{"compound": "cubic Ir", "space_group": "Fm-3m, no. 225", "system": "suspended (100)-oriented film, 0.77 nm in thickness,, thickness: 4 atomic layers, top-side adsorbate: ordered O at 6.7 atoms/nm², temperature: 300 K, transport direction: [011]", "method": "r2SCAN meta-GGA", "remark": "not checked against measurements", "conductance per unit width in the ballistic limit [G₀/nm]": 13.0, "specific ballistic conductance Gb/A [×10¹⁵ S/m²]": 1.30, "ballistic conductance per area normalized to the bulk value": 0.650, "(σ/τ)/(σ/τ)_bulk at equal constant τ": 0.383, "ballistic conductance ratio G/G_clean (same crystallographic direction)": 0.586}
{"compound": "hexagonal MoP", "space_group": "P-6m2, no. 187", "system": "suspended (11-20)-oriented film, 1.13 nm in thickness,, 7-monolayer film, J ∥ [0001], 300 K", "method": "PBEsol on rescaled r²SCAN geometries", "remark": "not checked against measurements; functionals differ widely on its moments; very sensitive to the Fermi level", "conductance per unit width in the ballistic limit [G₀/nm]": 6.47, "specific ballistic conductance Gb/A [×10¹⁵ S/m²]": 0.445, "ballistic conductance per area normalized to the bulk value": 0.587, "(σ/τ)/(σ/τ)_bulk at equal constant τ": 0.242}
{"compound": "cubic Rh", "space_group": "Fm-3m, no. 225", "system": "suspended (111)-oriented film, 1.76 nm in thickness,, thickness: 8 atomic layers, top-side adsorbate: ordered F at 8 atoms/nm², temperature: 300 K, transport direction: [10-1]", "method": "PBEsol on rescaled r²SCAN geometries", "remark": "not checked against measurements", "conductance per unit width in the ballistic limit (Fermi energy shifted by -0.2 eV) [G₀/nm]": 37.4, "conductance per unit width in the ballistic limit (Fermi energy shifted by -0.1 eV) [G₀/nm]": 36.7, "conductance per unit width in the ballistic limit (Fermi energy shifted by +0.1 eV) [G₀/nm]": 33.6, "conductance per unit width in the ballistic limit (Fermi energy shifted by +0.2 eV) [G₀/nm]": 34.1}
{"compound": "RuAl", "space_group": "Pm-3m", "system": "free-standing 0.78 nm thick (111) film, 9 atomic layers, both faces Al-terminated, 300 K, current along [10-1]", "method": "RPBE on rescaled r²SCAN geometries", "remark": "not checked against measurements", "conductance per unit width in the ballistic limit (Fermi energy shifted by -0.2 eV) [G₀/nm]": 7.13, "conductance per unit width in the ballistic limit (Fermi energy shifted by -0.1 eV) [G₀/nm]": 6.24, "conductance per unit width in the ballistic limit (Fermi energy shifted by +0.1 eV) [G₀/nm]": 5.21, "conductance per unit width in the ballistic limit (Fermi energy shifted by +0.2 eV) [G₀/nm]": 6.07}